Calculated properties

tetragonal Fe₂Ge₃ in P4̄c2, No. 116 was studied in r2SCANh, where its formation energy equals 0.19 eV/atom.